Simulation summary

| Compound | System | Method | Remark | Result |
|---|---|---|---|---|
| Cl-covered Pd(110) at a coverage of 2.3 Cl atoms/nm², starting from the clean surface | 0.86 nm² cell | r2SCAN+rVV10 | its electronic state is in doubt; r2SCAN+rVV10's magnetism here may be an artefact | initial mean Bader charge of surface Pd later bonded to 1 added Cl -0.02 e; mean atoms-in-molecules (AIM) Bader charge after the modification for surface Pd having 1 added Cl in its coordination shell 0.12 e; dbb(Pd–Pd), mean over intact back bonds, before modification, surface Pd bonded to 1 added Cl 2.707 angstrom; final mean length of surviving Pd–Pd back bonds at surface Pd coordinated by 1 added Cl 2.741 angstrom |
| initially bare AlN(10-10), after adsorbing 4.3 HCl per nm² | 0.93 nm² cell | r2SCAN+rVV10 | - | initial mean Bader charge of surface N later bonded to 1 added H -2.42 e; mean atoms-in-molecules (AIM) Bader charge after the modification for surface N having 1 added H in its coordination shell -2.09 e; mean d(N–Al) of intact back bonds, pre-modification, surface N receiving 1 added H 1.804 angstrom; mean interatomic distance along intact N–Al back bonds in the modified surface, for surface N binding 1 added H 1.881 angstrom |
| surface obtained from bare a-Al2O3 by exchanging 2.7 O per nm² for 2 F apiece | 1.11 nm² cell | r2SCAN+rVV10 | a rebuilt layer, which a real surface needn't reach; one patch of a glass that a learned potential made; the slab may be too thin | initial mean Bader charge of surface Al later bonded to 1 added F 2.58 e; mean atoms-in-molecules (AIM) Bader charge after the modification for surface Al having 1 added F in its coordination shell 2.59 e; mean d(Al–O) of intact back bonds, pre-modification, surface Al receiving 1 added F 1.826 angstrom; mean interatomic distance along intact Al–O back bonds in the modified surface, for surface Al binding 1 added F 1.838 angstrom |
| wurtzite ZnO(10-10) (initially clean) at a coverage of 0.7 HCl/nm² | 1.34 nm² cell | r2SCAN+rVV10 | - | initial mean Bader charge of surface Zn later bonded to 1 added Cl 1.24 e; mean atoms-in-molecules (AIM) Bader charge after the modification for surface Zn having 1 added Cl in its coordination shell 1.28 e; mean d(Zn–O) of intact back bonds, pre-modification, surface Zn receiving 1 added Cl 1.888 angstrom; mean interatomic distance along intact Zn–O back bonds in the modified surface, for surface Zn binding 1 added Cl 1.970 angstrom |
| HF/a-HfO2 (coverage 7.5 nm⁻², clean starting surface) | 1.20 nm² cell | r2SCAN+rVV10 | a rebuilt layer, which a real surface needn't reach; one patch of a glass that a learned potential made | Bader charge before modification (mean), lifted surface O bonded to 2 added H -1.31 e; average Bader atomic charge after the modification, for lifted surface O bonded to 2 of the added H -1.24 e; O–Hf bond length before modification, averaged over the intact back bonds of raised surface O bonded to 2 added H 2.027 angstrom; average length of the remaining back bonds to Hf on the modified surface, for lifted surface O binding 2 added H 2.275 angstrom |
| Si0.5Ge0.5(100)-(2×1) with one Cl on each dimer atom, after exchanging 0.8 Cl per nm² for F | 1.23 nm² cell | r2SCAN+rVV10 | one random arrangement of the alloy | initial mean Bader charge of surface Si later bonded to 1 added F 0.94 e; mean atoms-in-molecules (AIM) Bader charge after the modification for surface Si having 1 added F in its coordination shell 1.09 e; bond distance before modification, averaged over the intact back bonds to the Ge and Si neighbors of surface Si that goes on to bind 1 added F 2.398 angstrom; avg. length of intact Si–Ge/Si–Si back bonds, after modification, surface Si with 1 added F 2.398 angstrom |
| silicon (111), monolayer hydrogen-terminated (one H per top Si atom), after 5.2 H per nm² are replaced by iodine | 1.15 nm² cell | r2SCAN+rVV10 | - | initial mean Bader charge of surface Si later bonded to 1 added I 0.67 e; mean atoms-in-molecules (AIM) Bader charge after the modification for surface Si having 1 added I in its coordination shell 0.40 e; dbb(Si–Si), mean over intact back bonds, before modification, surface Si bonded to 1 added I 2.346 angstrom; final mean length of surviving Si–Si back bonds at surface Si coordinated by 1 added I 2.348 angstrom |
| OH-terminated a-InGaZnO4 (rearranged) after substitution of F for 6.9 OH per nm² | 1.16 nm² cell | r2SCAN+rVV10 | one patch of a glass that a learned potential made | initial mean Bader charge of surface In later bonded to 1 added F 1.96 e; mean atoms-in-molecules (AIM) Bader charge after the modification for surface In having 1 added F in its coordination shell 1.99 e; mean d(In–O) of intact back bonds, pre-modification, surface In receiving 1 added F 2.175 angstrom; mean interatomic distance along intact In–O back bonds in the modified surface, for surface In binding 1 added F 2.148 angstrom |
| I-covered Al(110) at a coverage of 8.9 I atoms/nm², starting from the clean surface | 0.90 nm² cell | r2SCAN+rVV10 | a rebuilt layer, which a real surface needn't reach | initial mean Bader charge of surface Al later bonded to 1 added I -0.07 e; mean atoms-in-molecules (AIM) Bader charge after the modification for surface Al having 1 added I in its coordination shell 0.36 e; dbb(Al–Al), mean over intact back bonds, before modification, surface Al bonded to 1 added I 2.788 angstrom; final mean length of surviving Al–Al back bonds at surface Al coordinated by 1 added I 2.780 angstrom |
| initially bare rutile TiO2(110), after adsorbing 3.5 HF per nm² | 1.15 nm² cell | r2SCAN+rVV10 | a rebuilt layer, which a real surface needn't reach; sensitive to the slab's thickness | initial mean Bader charge of surface Ti later bonded to 1 added F 2.33 e; mean atoms-in-molecules (AIM) Bader charge after the modification for surface Ti having 1 added F in its coordination shell 2.38 e; mean d(Ti–O) of intact back bonds, pre-modification, surface Ti receiving 1 added F 1.978 angstrom; mean interatomic distance along intact Ti–O back bonds in the modified surface, for surface Ti binding 1 added F 1.964 angstrom |
| initially unpassivated NiAl(110) with bromine adsorbed to an areal density of 4.3 atoms/nm² | 0.92 nm² cell | r2SCAN+rVV10 | - | initial mean Bader charge of surface Ni later bonded to 1 added Br -1.81 e; mean atoms-in-molecules (AIM) Bader charge after the modification for surface Ni having 1 added Br in its coordination shell -1.55 e; mean d(Ni–Al) of intact back bonds, pre-modification, surface Ni receiving 1 added Br 2.448 angstrom; mean interatomic distance along intact Ni–Al back bonds in the modified surface, for surface Ni binding 1 added Br 2.459 angstrom |
| Ge(100) slab with N surface coverage of 12.5 atoms per square nanometre, built from the bare p(2×2) surface with buckled dimers | 1.28 nm² cell | r2SCAN+rVV10 | a rebuilt layer, which a real surface needn't reach | Bader charge before modification (mean), lifted surface Ge bonded to 2 added N -0.06 e; average Bader atomic charge after the modification, for lifted surface Ge bonded to 2 of the added N 1.11 e; ⟨d_Ge–Ge⟩ of intact back bonds prior to surface modification (lifted surface Ge bearing 2 added N) 2.528 angstrom; post-modification mean bond distance of intact back bonds to Ge for lifted surface Ge coordinated by 2 added N 2.677 angstrom |
| fluorinated (111) facet of bixbyite-structured In2O3 carrying 3.4 bridging fluorine atoms per square nanometer, after taking up 0.6 HF per square nanometer | 1.78 nm² cell | r2SCAN+rVV10 | - | initial mean Bader charge of surface O later bonded to 1 added H -1.24 e; mean atoms-in-molecules (AIM) Bader charge after the modification for surface O having 1 added H in its coordination shell -1.24 e; mean d(O–In) of intact back bonds, pre-modification, surface O receiving 1 added H 2.128 angstrom; mean interatomic distance along intact O–In back bonds in the modified surface, for surface O binding 1 added H 2.323 angstrom |
| H-covered Pt(111) at a coverage of 22.5 H atoms/nm², starting from the clean surface | 0.80 nm² cell | r2SCAN+rVV10 | a rebuilt layer, which a real surface needn't reach; r2SCAN+rVV10's magnetism here may be an artefact | Bader charge before modification (mean), lifted surface Pt bonded to 6 added H -0.06 e; average Bader atomic charge after the modification, for lifted surface Pt bonded to 6 of the added H 0.22 e; ⟨d_Pt–Pt⟩ of intact back bonds prior to surface modification (lifted surface Pt bearing 6 added H) 2.775 angstrom; post-modification mean bond distance of intact back bonds to Pt for lifted surface Pt coordinated by 6 added H 2.817 angstrom |
| rearranged bare β-Ga2O3(010) after HCl adsorption to a coverage of 7.3 nm⁻² | 1.37 nm² cell | r2SCAN+rVV10 | a rebuilt layer, which a real surface needn't reach | initial mean Bader charge of surface O later bonded to 1 added H -1.27 e; mean atoms-in-molecules (AIM) Bader charge after the modification for surface O having 1 added H in its coordination shell -1.29 e; mean d(O–Ga) of intact back bonds, pre-modification, surface O receiving 1 added H 1.902 angstrom; mean interatomic distance along intact O–Ga back bonds in the modified surface, for surface O binding 1 added H 1.898 angstrom |
| S-covered Cu(111) at a coverage of 1.5 S atoms/nm², starting from the clean surface | 0.66 nm² cell | r2SCAN+rVV10 | - | initial mean Bader charge of surface Cu later bonded to 1 added S -0.03 e; mean atoms-in-molecules (AIM) Bader charge after the modification for surface Cu having 1 added S in its coordination shell 0.14 e; dbb(Cu–Cu), mean over intact back bonds, before modification, surface Cu bonded to 1 added S 2.513 angstrom; final mean length of surviving Cu–Cu back bonds at surface Cu coordinated by 1 added S 2.549 angstrom |
| Cl-adsorbed monolayer MoS2 at a coverage of 2.9 Cl nm⁻² | 1.40 nm² cell | r2SCAN+rVV10 | a rebuilt layer, which a real surface needn't reach; this coverage is unstable against its neighbours, or a lower structure was missed | initial mean Bader charge of surface Mo later bonded to 1 added Cl 1.33 e; mean atoms-in-molecules (AIM) Bader charge after the modification for surface Mo having 1 added Cl in its coordination shell 1.41 e; mean d(Mo–S) of intact back bonds, pre-modification, surface Mo receiving 1 added Cl 2.403 angstrom; mean interatomic distance along intact Mo–S back bonds in the modified surface, for surface Mo binding 1 added Cl 2.393 angstrom |
| rearranged form of bare β-Si3N4(0001), after replacing 2 N by 3 O at 4.0 places per nm² | 1.50 nm² cell | r2SCAN+rVV10 | a rebuilt layer, which a real surface needn't reach | initial mean Bader charge of surface Si later bonded to 1 added O 3.18 e; mean atoms-in-molecules (AIM) Bader charge after the modification for surface Si having 1 added O in its coordination shell 3.24 e; mean d(Si–N) of intact back bonds, pre-modification, surface Si receiving 1 added O 1.759 angstrom; mean interatomic distance along intact Si–N back bonds in the modified surface, for surface Si binding 1 added O 1.731 angstrom |
| initially bare MgO(100) after substitution of 5.7 O per nm², each by 2 Br | 1.41 nm² cell | r2SCAN+rVV10 | a rebuilt layer, which a real surface needn't reach | initial mean Bader charge of surface Mg later bonded to 1 added Br 1.74 e; mean atoms-in-molecules (AIM) Bader charge after the modification for surface Mg having 1 added Br in its coordination shell 1.73 e; mean d(Mg–O) of intact back bonds, pre-modification, surface Mg receiving 1 added Br 2.098 angstrom; mean interatomic distance along intact Mg–O back bonds in the modified surface, for surface Mg binding 1 added Br 2.057 angstrom |
| initially bare InP(110) surface at HF coverage of 6.1 nm⁻² | 1.47 nm² cell | r2SCAN+rVV10 | - | initial mean Bader charge of surface P later bonded to 1 added H -0.83 e; mean atoms-in-molecules (AIM) Bader charge after the modification for surface P having 1 added H in its coordination shell -0.13 e; mean d(P–In) of intact back bonds, pre-modification, surface P receiving 1 added H 2.528 angstrom; mean interatomic distance along intact P–In back bonds in the modified surface, for surface P binding 1 added H 2.577 angstrom |
| Cl-covered W(110) at a coverage of 14.2 Cl atoms/nm², starting from the clean surface | 0.85 nm² cell | r2SCAN+rVV10 | a rebuilt layer, which a real surface needn't reach | initial mean Bader charge of surface W later bonded to 1 added Cl -0.07 e; mean atoms-in-molecules (AIM) Bader charge after the modification for surface W having 1 added Cl in its coordination shell 0.28 e; dbb(W–W), mean over intact back bonds, before modification, surface W bonded to 1 added Cl 2.717 angstrom; final mean length of surviving W–W back bonds at surface W coordinated by 1 added Cl 2.712 angstrom |
| fully dehydroxylated, siloxane-bridged α-quartz SiO2(0001) following uptake of 3.5 HBr/nm² on the clean surface | 1.44 nm² cell | r2SCAN+rVV10 | a rebuilt layer, which a real surface needn't reach | Bader charge before modification (mean), lifted surface O bonded to 1 added H -1.67 e; average Bader atomic charge after the modification, for lifted surface O bonded to 1 of the added H -1.44 e; O–Si bond length before modification, averaged over the intact back bonds of raised surface O bonded to 1 added H 1.606 angstrom; average length of the remaining back bonds to Si on the modified surface, for lifted surface O binding 1 added H 1.627 angstrom |
| initially bare bixbyite Y2O3(111), after adsorbing 6.2 HCl per nm² | 1.94 nm² cell | r2SCAN+rVV10 | a rebuilt layer, which a real surface needn't reach | Bader charge before modification (mean), lifted surface O bonded to 2 added H -1.48 e; average Bader atomic charge after the modification, for lifted surface O bonded to 2 of the added H -1.22 e |
| hydroxylated rutile SnO2(110), with 4.7 terminal OH and 4.7 bridging OH per nm², after adsorbing 3.1 HF per nm² | 1.29 nm² cell | r2SCAN+rVV10 | sensitive to the slab's thickness | Bader charge before modification (mean), lifted surface O bonded to 1 added H -1.24 e; average Bader atomic charge after the modification, for lifted surface O bonded to 1 of the added H -1.22 e |
| initially unpassivated GaN(10-10) with fluorine adsorbed to an areal density of 12.2 atoms/nm² | 0.99 nm² cell | r2SCAN+rVV10 | a rebuilt layer, which a real surface needn't reach | Bader charge before modification (mean), lifted surface Ga bonded to 1 added F 1.55 e; average Bader atomic charge after the modification, for lifted surface Ga bonded to 1 of the added F 0.79 e |
| initially unpassivated GaAs(110) with chlorine adsorbed to an areal density of 11.8 atoms/nm² | 1.35 nm² cell | r2SCAN+rVV10 | a rebuilt layer, which a real surface needn't reach | Bader charge before modification (mean), lifted surface Ga bonded to 2 added Cl 0.68 e; average Bader atomic charge after the modification, for lifted surface Ga bonded to 2 of the added Cl 0.95 e; Ga–As bond length before modification, averaged over the intact back bonds of raised surface Ga bonded to 2 added Cl 2.417 angstrom; average length of the remaining back bonds to As on the modified surface, for lifted surface Ga binding 2 added Cl 2.441 angstrom |
| initially bare ZrO2(-111) (monoclinic phase) + 3.0 HF/nm² adsorbed | 1.33 nm² cell | r2SCAN+rVV10 | a rebuilt layer, which a real surface needn't reach | initial mean Bader charge of surface Zr later bonded to 1 added F 2.65 e; mean atoms-in-molecules (AIM) Bader charge after the modification for surface Zr having 1 added F in its coordination shell 2.70 e; mean d(Zr–O) of intact back bonds, pre-modification, surface Zr receiving 1 added F 2.150 angstrom; mean interatomic distance along intact Zr–O back bonds in the modified surface, for surface Zr binding 1 added F 2.167 angstrom |